First-principles data

At the r²SCAN level, Ba$_3$Al$_4$ (Immm, No. 71) shows a total magnetic moment per atom of 0.10 μ_B/atom. At the r²SCAN level, gamma-magnesium dihydride shows an electron effective mass m$_n$* (density of states) of 0.91 m₀, an effective conduction band density of states (300 K) of 2.2e+19 per cm³, an energy offset of the second conduction band from the first of 0.49 eV, a hole effective mass m$_p$* of 1.2 m₀, a density of states effective mass of holes of 1.3 m₀ and a VB effective density of states at 300 K of 3.8e+19 per cm³. According to r²SCAN, PuPd (Pnma, No. 62) has an electric field gradient V$_{zz}$ at Pd of 5.92 ×10²¹ V/m², a Pd-site field-gradient asymmetry parameter of 0.41, a magnitude of e²qQ/h at the Pd site of 94.4 MHz and a highest NQR transition frequency for Pd of 27.5 MHz. At the r2SCAN+U level, CuMnCrO$_4$ (Imma, No. 74) shows a Pugh's ratio B/G of 2.66, a longitudinal speed of sound of 7.01 km/s, a transverse wave speed c$_T$ of 3.51 km/s, a mean sound velocity v$_m$ of 3.94 km/s, a Debye characteristic temperature of 539 K and a lower limit of lattice thermal conductivity of 1.6 W/mK.